DFT results

crystal & symmetry & functional & mean atomic volume [Å3/atom] \\
\hline
NiSb2F12 & P-1 & r²SCAN+rVV10 & 12.4 \\